Calculated properties

crystal & symmetry & theory & result \\
\hline
Pt2SrGeSb & P21/m, monoclinic & r2SCAN meta-GGA & mean Bader basin volume (Sr) 18.3 Å³; mean Bader basin volume (Pt) 24.6 Å³; mean Bader basin volume (Ge) 17.2 Å³; mean Bader basin volume (Sb) 22.8 Å³ \\
FeTeS & Pmn21 & r2SCAN meta-GGA & mean Bader basin volume (Fe) 10.7 Å³; mean Bader basin volume (Te) 22.3 Å³; mean Bader basin volume (S) 18.8 Å³ \\